Simulation summary

Calculations on an Al atom (in Al2Cl5; bonded to 3 Cl, and to 3 Cu of the surface; one of 2 alike) of reacted Al2Cl6 (split into Al2Cl5 (on Cu) and Cl (on Cu)) on pristine copper (111) substrate (adsorbate coverage of 1.14 per nm²) with r2SCAN+rVV10 (remark: other products may be lower) yield a shortest bond length Al-Cl of 2.17 Å, a longest bond length Al-Cl of 2.29 Å, a shortest bond length Al-Cu (to the surface) of 2.47 Å, a longest bond length Al-Cu (to the surface) of 2.64 Å and a height above the adsorbate-free surface's top heavy atom of 2.2 Å. Calculations on an Al atom (in AlCl3; bonded to 3 Cl, and to O of the surface; one of 2 alike) of reacted Al2Cl6 (split into 2 × AlCl3 (on O)) on silanol-terminated SiO2 (α-cristobalite, (101) face) with 4.9 single ≡Si–OH sites per nm² (adsorbate coverage of 0.61 per nm²) with r2SCAN+rVV10 (remark: other products may be lower) yield a shortest bond length Al-Cl of 2.09 Å, a longest bond length Al-Cl of 2.14 Å, a bond length Al-O (to the surface) of 1.90 Å and a height above the adsorbate-free surface's top heavy atom of 1.5 Å.